Simulation summary

1. Cd2ZnSe3 (Imm2): r²SCAN (remark: without LO-TO splitting) highest zone-center phonon 209 cm⁻¹
2. Ba6InGaO10 (I-42m): r²SCAN formation energy -2.4 eV per atom
3. SrAgIn (C2/m): r²SCAN+SOC volume 28 Å³ per atom
4. YWO4 (Cmmm): GGA-PBEsol elastic Debye temperature 447.7 K
5. NbV2SiC4 (P3m1): r²SCAN lattice constant a 3.188 Å, lattice constant c 10.69 Å, density 4.780 g/cm³, mean distance to the nearest neighbour 1.947 Å
6. Ag3TlBi2O6 (C2/m): r²SCAN+D4 (remark: doubtful: the cell and its end members may not have kept one structure) energy of mixing from AgTlO2 and AgBiO2 in the R-3m structure -16.57 meV/atom
7. Mg2Cd2S3Se (P3m1): PET-OMat-S (machine-learned potential) (remark: without LO-TO splitting) highest zone-center phonon 352 cm⁻¹
8. Ca2Co2Ge2C (C2/m): PET-OMat-S (machine-learned potential) bulk modulus 74 GPa